Relaxed structures from a DFT study of Pd on Ag's site at the 1/2⟨110⟩ edge dislocation in Ag (Fm-3m)

They can include metastable forms and reference structures, such as a clean host or a free molecule. Learned potentials proposed many of the starting structures, and made any amorphous part.

The defect in the perfect supercell (Ag287Pd), relaxed in PBEsol with the first 48 atoms held:
288
Lattice="22.9323 0 0 11.4661 21.0646 0 0 0 9.93" pbc="T T T"
Ag 5.733 7.022 0
Ag 8.6 7.022 0
Ag 11.466 7.022 0
Ag 14.333 7.022 0
Ag 10.033 2.341 0.828
Ag 18.633 9.362 0.828
Ag 21.499 9.362 0.828
Ag 24.366 9.362 0.828
Ag 21.499 16.384 0.828
Ag 8.6 4.681 1.655
Ag 11.466 4.681 1.655
Ag 20.066 11.703 1.655
Ag 22.932 11.703 1.655
Ag 10.033 0 2.483
Ag 7.166 7.022 2.483
Ag 10.033 7.022 2.483
Ag 12.899 7.022 2.483
Ag 21.499 14.043 2.483
Ag 17.199 9.362 3.31
Ag 20.066 9.362 3.31
Ag 22.932 9.362 3.31
Ag 25.799 9.362 3.31
Ag 10.033 4.681 4.138
Ag 21.499 11.703 4.138
Ag 5.733 7.022 4.965
Ag 8.6 7.022 4.965
Ag 11.466 7.022 4.965
Ag 14.333 7.022 4.965
Ag 10.033 2.341 5.793
Ag 18.633 9.362 5.793
Ag 21.499 9.362 5.793
Ag 24.366 9.362 5.793
Ag 21.499 16.384 5.793
Ag 8.6 4.681 6.62
Ag 11.466 4.681 6.62
Ag 20.066 11.703 6.62
Ag 22.932 11.703 6.62
Ag 10.033 0 7.448
Ag 7.166 7.022 7.448
Ag 10.033 7.022 7.448
Ag 12.899 7.022 7.448
Ag 21.499 14.043 7.448
Ag 17.199 9.362 8.275
Ag 20.066 9.362 8.275
Ag 22.932 9.362 8.275
Ag 25.799 9.362 8.275
Ag 10.033 4.681 9.103
Ag 21.499 11.703 9.103
Ag 5.73 -0.001 0
Ag 8.599 0 0
Ag 11.467 0 0
Ag 14.336 -0.001 0
Ag 17.2 7.021 0.001
Ag 20.067 7.02 0.001
Ag 22.932 7.02 0.001
Ag 25.798 7.021 0.001
Ag 14.332 14.044 -0.001
Ag 17.199 14.044 0.001
Ag 20.066 14.044 0
Ag 22.933 14.044 0
Ag 25.799 14.043 0
Ag 14.327 21.062 -0.001
Ag 28.672 21.062 0
Ag 1.429 2.333 0.828
Ag 4.298 2.34 0.828
Ag 7.166 2.34 0.828
Ag 12.901 2.34 0.827
Ag 15.768 2.339 0.828
Ag 18.638 2.332 0.828
Ag 21.499 2.334 0.831
Ag 7.167 9.363 0.827
Ag 10.033 9.364 0.826
Ag 12.899 9.363 0.827
Ag 15.766 9.362 0.827
Ag 27.232 9.362 0.828
Ag 10.032 16.401 0.814
Ag 12.899 16.384 0.827
Ag 15.764 16.384 0.828
Ag 18.631 16.384 0.828
Ag 24.367 16.384 0.828
Ag 27.234 16.384 0.828
Ag 30.099 16.383 0.827
Ag 11.455 18.724 1.64
Ag 31.543 18.724 1.64
Ag 2.865 4.679 1.655
Ag 5.733 4.681 1.655
Ag 14.333 4.681 1.655
Ag 17.201 4.678 1.655
Ag 20.067 4.678 1.657
Ag 22.932 4.678 1.657
Ag 8.6 11.705 1.653
Ag 11.466 11.705 1.653
Ag 14.333 11.703 1.654
Ag 17.199 11.703 1.655
Ag 25.799 11.703 1.655
Ag 28.665 11.703 1.654
Ag 14.325 18.723 1.655
Ag 17.195 18.724 1.655
Ag 20.065 18.724 1.655
Ag 22.934 18.724 1.655
Ag 25.803 18.724 1.655
Ag 28.673 18.722 1.655
Ag 4.295 -0.001 2.482
Ag 7.164 0 2.482
Ag 12.902 -0.001 2.482
Ag 15.771 -0.002 2.482
Ag 21.499 -0.001 2.489
Ag 4.299 7.021 2.483
Ag 15.767 7.021 2.483
Ag 18.633 7.02 2.483
Ag 21.499 7.019 2.484
Ag 24.366 7.02 2.483
Ag 12.9 14.044 2.481
Ag 15.765 14.044 2.483
Ag 18.632 14.044 2.484
Ag 24.366 14.044 2.483
Ag 27.233 14.043 2.483
Ag 30.099 14.044 2.481
Ag 10.033 14.05 2.475
Ag 12.894 21.062 2.483
Ag 30.104 21.061 2.484
Ag 2.865 2.34 3.31
Ag 5.732 2.34 3.31
Ag 8.599 2.34 3.31
Ag 11.467 2.34 3.31
Ag 14.335 2.34 3.309
Ag 17.201 2.339 3.31
Ag 20.067 2.338 3.315
Ag 22.932 2.339 3.315
Ag 5.733 9.362 3.31
Ag 8.6 9.363 3.309
Ag 11.466 9.364 3.309
Ag 14.333 9.363 3.31
Ag 11.465 16.386 3.303
Ag 14.33 16.385 3.31
Ag 17.197 16.384 3.312
Ag 20.065 16.384 3.311
Ag 22.933 16.384 3.311
Ag 25.801 16.384 3.312
Ag 28.668 16.384 3.31
Ag 31.533 16.386 3.304
Ag 4.299 4.681 4.138
Ag 7.166 4.681 4.137
Ag 12.9 4.681 4.137
Ag 15.767 4.681 4.138
Ag 18.633 4.68 4.139
Ag 21.499 4.678 4.141
Ag 24.365 4.68 4.139
Ag 7.167 11.704 4.136
Ag 10.033 11.706 4.134
Ag 12.899 11.704 4.136
Ag 15.765 11.703 4.138
Ag 18.632 11.703 4.138
Ag 24.366 11.703 4.138
Ag 27.233 11.703 4.138
Ag 12.89 18.724 4.138
Ag 15.761 18.725 4.138
Ag 18.631 18.724 4.138
Ag 21.499 18.724 4.138
Ag 24.368 18.724 4.138
Ag 27.237 18.724 4.138
Ag 30.108 18.724 4.138
Ag 32.965 18.724 4.138
Ag -0.001 -0.002 4.972
Ag 2.864 0 4.965
Ag 5.731 0 4.964
Ag 8.599 0 4.965
Ag 11.467 0 4.965
Ag 14.335 0 4.964
Ag 17.202 -0.001 4.965
Ag 17.199 7.022 4.965
Ag 20.066 7.021 4.966
Ag 22.932 7.021 4.966
Ag 25.799 7.022 4.965
Ag 8.6 14.045 4.961
Ag 11.465 14.045 4.961
Ag 14.331 14.045 4.966
Ag 17.198 14.045 4.966
Ag 20.065 14.044 4.966
Ag 22.933 14.044 4.966
Ag 25.8 14.044 4.966
Ag 28.667 14.044 4.965
Ag 31.533 21.062 4.973
Ag 1.433 2.34 5.795
Ag 4.299 2.341 5.793
Ag 7.166 2.34 5.792
Ag 12.9 2.34 5.792
Ag 15.767 2.34 5.792
Ag 18.633 2.34 5.795
Ag 21.499 2.333 5.801
Ag 7.167 9.363 5.792
Ag 10.033 9.364 5.791
Ag 12.899 9.364 5.792
Ag 15.765 9.363 5.793
Ag 27.233 9.363 5.793
Ag 10.033 16.384 5.787
Ag 12.894 16.387 5.792
Ag 15.761 16.386 5.794
Ag 18.631 16.384 5.794
Ag 24.367 16.384 5.794
Ag 27.237 16.385 5.794
Ag 30.104 16.387 5.793
Ag 2.867 4.681 6.621
Ag 5.733 4.681 6.62
Ag 14.333 4.681 6.62
Ag 17.199 4.681 6.621
Ag 20.066 4.679 6.623
Ag 22.933 4.679 6.623
Ag 8.6 11.706 6.618
Ag 11.465 11.706 6.618
Ag 14.331 11.706 6.62
Ag 17.199 11.704 6.62
Ag 25.799 11.703 6.62
Ag 28.667 11.705 6.62
Ag 11.455 18.724 6.636
Ag 14.325 18.726 6.621
Ag 17.195 18.725 6.621
Ag 20.064 18.724 6.62
Ag 22.933 18.724 6.621
Ag 25.803 18.724 6.621
Ag 28.673 18.725 6.621
Ag 31.543 18.724 6.636
Ag 1.433 0 7.449
Ag 4.298 0 7.448
Ag 7.165 0 7.447
Ag 12.901 -0.001 7.448
Ag 15.768 0 7.448
Ag 18.633 0 7.449
Ag 4.3 7.022 7.448
Ag 15.766 7.022 7.448
Ag 18.633 7.021 7.449
Ag 21.499 7.02 7.449
Ag 24.366 7.021 7.449
Ag 15.764 14.045 7.448
Ag 18.631 14.044 7.449
Ag 24.366 14.044 7.448
Ag 27.234 14.045 7.448
Ag 10.033 14.05 7.445
Ag 12.894 14.052 7.448
Ag 30.103 14.051 7.448
Ag 32.966 21.048 7.462
Ag 2.866 2.34 8.277
Ag 5.732 2.341 8.275
Ag 8.599 2.34 8.275
Ag 11.466 2.34 8.275
Ag 14.333 2.34 8.275
Ag 17.2 2.34 8.276
Ag 20.067 2.334 8.278
Ag 22.932 2.334 8.279
Ag 5.734 9.363 8.275
Ag 8.6 9.364 8.274
Ag 11.466 9.364 8.274
Ag 14.332 9.364 8.275
Ag 11.455 16.401 8.278
Ag 14.326 16.387 8.276
Ag 17.195 16.385 8.276
Ag 20.065 16.384 8.276
Ag 22.933 16.384 8.276
Ag 25.802 16.385 8.276
Ag 28.672 16.386 8.276
Ag 31.542 16.401 8.278
Ag 4.3 4.681 9.103
Ag 7.166 4.681 9.103
Ag 12.9 4.681 9.102
Ag 15.767 4.681 9.103
Ag 18.634 4.678 9.104
Ag 21.5 4.676 9.105
Ag 24.365 4.678 9.104
Ag 7.167 11.706 9.101
Ag 10.033 11.707 9.101
Ag 12.898 11.706 9.101
Ag 15.766 11.704 9.102
Ag 18.632 11.703 9.103
Ag 24.366 11.702 9.103
Ag 27.233 11.703 9.102
Ag 12.878 18.724 9.103
Ag 15.755 18.724 9.103
Ag 18.629 18.724 9.103
Ag 21.499 18.724 9.103
Ag 24.369 18.724 9.103
Ag 27.243 18.724 9.103
Ag 30.12 18.724 9.103
Pd 32.965 18.724 9.103
Ag 8.6 14.05 9.927
Ag 11.465 14.05 9.927
Ag 28.666 14.044 9.929
Ag 11.456 21.047 9.928
Ag 31.544 21.048 9.928
